Q: What does one-shot HSE06 on r2SCAN+rVV10 orbitals and geometries give for a freestanding HfO2 membrane with (112) faces and 6 cation layers, derived from the tetragonal P42/nmc polymorph (Miller indices referred to a 3.6 × 3.6 × 5.2 Å cell, clean surface, symmetry-constrained) (remark: this method missed its lab check; keeps its phase only while its symmetry is held; the k-mesh can miss a band edge)?
A: The ionisation energy (from the bulk band edge, mean of both faces) is 7.06 eV.

Task: estimate the one-shot HSE06 on r2SCAN+rVV10 orbitals and geometries result for a free-standing (010) film of 5 cation layers cut from antipolar orthorhombic (Pbca) ZrO2 (indexed on a 10.1 × 5.3 × 5.1 Å cell, bare) (remark: not checked against measurements; the k-mesh can miss a band edge).
Answer: ionisation energy (mean of both faces) 8.93 eV, electron affinity (mean of both faces) 4.04 eV and calculated band gap (counting any surface states) 4.9 eV

Task: estimate the HSE06 on r2SCAN+rVV10 geometries result for an m-Hf0.5Zr0.5O2 (010) slab in vacuum (P21/c, 6 cation layers) (alternating Hf and Zr planes, 2 HCl adsorbed per 27 Å² cell on each surface) (remark: not checked against measurements; sensitive to the arrangement of H; the k-mesh can miss a band edge).
Answer: ionisation energy (mean of both faces) 8.51 eV, electron affinity (mean of both faces) 3.85 eV and calculated band gap (counting any surface states) 4.7 eV